| formula | space group | theory | result |
|---|---|---|---|
| Gd3CoGe2 | Pnma, no. 62 | DFT-r2SCAN | magnetic moment on the cobalt atom -1.53 Bohr magnetons |
| ZrNi2Ir | P4/mmm, no. 123 | DFT-r2SCAN | magnetic moment on the zirconium atom -0.05 Bohr magnetons; magnetic moment on the nickel atom 0.25 Bohr magnetons; magnetic moment on the iridium atom 0.08 Bohr magnetons |
| C15 ZrCo2 | Fd-3m, no. 227 | DFT-r2SCAN | magnetic moment on the zirconium atom -0.35 Bohr magnetons; magnetic moment on the cobalt atom 1.39 Bohr magnetons |
| VFe5 | P4/mmm, no. 123 | DFT-r2SCAN | magnetic moment on the vanadium atom -1.54 Bohr magnetons |
| HfFe4Al | F-43m, no. 216 | DFT-r2SCAN | magnetic moment on the hafnium atom -0.52 Bohr magnetons; magnetic moment on the iron atom 2.25 Bohr magnetons; magnetic moment on the aluminum atom -0.15 Bohr magnetons |
| Y2VIr4Si3 | P-4m2, no. 115 | DFT-r2SCAN | magnetic moment on the yttrium atom 0.05 Bohr magnetons; magnetic moment on the vanadium atom 0.85 Bohr magnetons |
| Fe2Pt9Cu | P4/mmm, no. 123 | DFT-r2SCAN | magnetic moment on the iron atom 3.54 Bohr magnetons; magnetic moment on the copper atom -0.05 Bohr magnetons |
| K2Np2S5 | Cmce, no. 64 | DFT-r2SCAN | magnetic moment on the neptunium atom 2.97 Bohr magnetons |